{"compound": "Rb2ZrSb2", "space_group": "#72", "method": "r2SCAN", "calculated VBM–CBM gap [eV]": 0.62}
{"compound": "Ag4CdHgSi2Se2Te6", "space_group": "Cm", "method": "HSE06", "calculated VBM–CBM gap [eV]": 0.84}
{"compound": "ZrTiZnSi", "space_group": "#22", "method": "AM05", "calculated VBM–CBM gap [eV]": 0.00}
{"compound": "Sc3Ta2NbC6", "space_group": "#12", "method": "PBEsol+DMFT", "calculated VBM–CBM gap [eV]": 0.00}